Calculated properties

Task: estimate the r2SCAN + SOC result for holes in MgZn7O8 (P3m1).
Answer: highest power factor over relaxation time (300 K) 13 ×10¹⁰ W/(m K² s), highest power factor over relaxation time (600 K) 36 ×10¹⁰ W/(m K² s) and highest power factor over relaxation time (900 K) 52 ×10¹⁰ W/(m K² s)

Task: estimate the r2SCAN + SOC result for conduction-band electrons in Bi2OSe2 (P4/nmm) (remark: The undoped crystal's own electrons and holes change the coefficient by 10 μV/K or more up to 10¹⁹ per cm³ at 600 K and up to 10¹⁹ at 900 K, and the second set's often at heavier doping and lower temperature too. Those values hang on the gap, and on giving electrons and holes the same relaxation time. r2SCAN usually makes a gap too narrow. HSE06 gives these bands a gap of 0.48 eV).
Answer: highest power factor over relaxation time (300 K) 14 ×10¹⁰ W/(m K² s), highest power factor over relaxation time (600 K) 26 ×10¹⁰ W/(m K² s) and highest power factor over relaxation time (900 K) 47 ×10¹⁰ W/(m K² s)